Computed values

Within r²SCAN, Ta4Mo3 [I4/mmm] is found to have a free-carrier plasma energy without interband screening of 7.16 eV, a smallest principal Drude plasma energy ħω_p of 6.39 eV, a lowest volume plasmon energy Ep of 14.71 eV, a fraction of incident sunlight absorbed by an opaque specimen of 35 %, a daylight transmittance of a 10 nm film of 20 % and a hyperbolic window width of 0.00 eV.

Within r2SCAN+rVV10, C2H6NaO3PSe [P2_1/c] is found to have an average Bader volume of Na of 8.8 Å³, an average Bader volume of H of 6.3 Å³, an average Bader volume of C of 10.3 Å³, an average Bader volume of P of 5.1 Å³, an average Bader volume of O of 17.3 Å³ and an average Bader volume of Se of 32.4 Å³.